We ran r²SCAN+rVV10 on trigonal TiS2(0001)/zircon-type HfSiO4(100) and found that its separation work is 0.396 J m⁻², its shortest interfacial contact distance is 2.89 Å and its interface dipole potential is -0.212 eV. When P42/mnm CrO2(110) on I41/amd Mo2N(001) is calculated with r²SCAN+rVV10, the separation work is 3.19 J m⁻², the shortest interfacial contact distance is 2.06 Å and the interfacial contact potential is 2.25 eV. When α-Mg3Sb2(0001)/trigonal MgBe2N2(0001) is calculated with r²SCAN+rVV10, the separation work is 0.602 J m⁻², the shortest interfacial contact distance is 2.24 Å and the interface dipole potential is 0.0868 eV. When tetragonal AlInP2(100) [zincblende (110)]/tetragonal Ba2CaWO6(101), lattice match 4 is calculated with r²SCAN+rVV10, the separation work is 1.10 J m⁻², the shortest interfacial contact distance is 1.71 Å and the interface dipole potential is 3.45 eV. When P-31m SrSb2O6(10-11) on R-3c Al2O3(01-12) is calculated with r²SCAN+rVV10, the separation work is 1.69 J m⁻², the shortest interfacial contact distance is 1.80 Å and the interface dipole potential is 0.233 eV. When Fd-3m La2Zr2O7(110) on F-43m TaRuSb(110) is calculated with r²SCAN+rVV10, the separation work is 1.15 J m⁻², the shortest interfacial contact distance is 1.93 Å and the interface dipole potential is -1.47 eV. When bcc Mo(110)/orthorhombic Cu3Ge(100) is calculated with r²SCAN+rVV10, the separation work is 3.73 J m⁻², the shortest interfacial contact distance is 2.48 Å and the interfacial contact potential is -0.236 eV. We ran r²SCAN+rVV10 on fcc Rh(111)/hexagonal Re(0001) and found that its separation work is 6.43 J m⁻², its shortest interfacial contact distance is 2.65 Å and its interfacial contact potential is 0.0605 eV.